When neutral interstitial carbon in CaPtSn (space group P31m) (27 atoms/cell) is calculated with r2SCAN+D3(BJ)-ATM+SOC, the density of states N(E) averaged over approximately E_F ± 0.4 eV is 0.423 states/eV per atom.
When Hf6Co4Si3Ge3 (space group Amm2) is calculated with HSE06 hybrid DFT, the atomic volume is 15.4 Å³ per atom.
We ran rev-vdW-DF2 on Zr6TeSSe10 (space group P1) and found that its atomic volume is 25.5 Å³ per atom.
When a rhenium-for-magnesium substitution in hexagonal magnesium diboride (site fraction 1/24) is calculated with GGA-PBEsol, the density of states N(E) averaged over approximately E_F ± 0.4 eV is 0.225 states/eV per atom.
We ran HSE06 hybrid DFT on Co2Pt(110) (space group I4/mmm) (slab thickness = 5.6 Å) (remark: doubtful: it includes the strain energy of another functional's geometry) and found that its surface formation energy is 1.70 J m-2.
When Mo substituting for Hf in HfZr3N2 (space group Cmmm) (1 in 4) is calculated with r2SCAN+SOC, the density of states N(E) averaged over approximately E_F ± 0.4 eV is 0.430 states/eV per atom.
When a 2D sheet of Pd5SnSe2 (space group I4/mmm) (1 ML) is calculated with DFT-LDA (remark: doubtful: it includes the strain energy of another functional's geometry), the formation enthalpy is -0.38 eV/atom.
We ran DFT-LDA on Zr4RhGa(100) (space group I422) (slab thickness = 9.9 Å) and found that its density of states N(E) averaged over approximately E_F ± 0.2 eV is 1.108 states/eV per atom.
When a cadmium-for-indium substitution (site 1 of 2) in ordered In0.5Ga0.25Al0.25As (space group P3m1) (site fraction 1/8) is calculated with HSE06 hybrid DFT, the energy of substitution is 0.96 eV.
We ran r2SCAN meta-GGA on a bromine-for-nitrogen substitution in pyrite-type palladium pernitride (site fraction 1/32) (remark: doubtful: the k-mesh, or the interpolation on it, may be too coarse) and found that its lattice volume change on a per-atom basis is 5.302 %.
When RuRhPt2Al4(110) (space group P4mm) (slab thickness = 4.3 Å) is calculated with r2SCAN meta-GGA, the surface formation energy is 1.79 J m-2.
We ran DFT-LDA on UIr2Ge2(100) (space group P4/nmm) (slab thickness = 8.3 Å) (remark: not the ground state) and found that its surface formation energy is 1.58 J m-2.
When a neutral Cd vacancy in MgCdSTe (space group Pmm2) (32-atom cell) is calculated with HSE06 hybrid DFT, the mean radial displacement of the defect's first coordination shell (positive outward) is -0.269 Å and the max. displacement of host atoms is 0.774 Å.
We ran DFT-LDA on a neutral aluminum-on-gallium antisite defect in a sheet of GaAlSe3 (30-atom simulation cell, with respect to the elemental phases) (remark: doubtful: it includes the strain energy of another functional's geometry) and found that its defect formation energy is -0.74 eV.
We ran HSE06 hybrid DFT on an aluminum-for-lead substitution in PbTe3 (space group P4/nmm) (site fraction 1/8) and found that its energy of substitution is -0.18 eV.
We ran rMS-RPBEl on Rb2Hg2SnI4(101) (space group I4/mmm) (slab thickness = 6.3 Å) (remark: doubtful: it includes the strain energy of another functional's geometry) and found that its surface formation energy is 0.02 J m-2.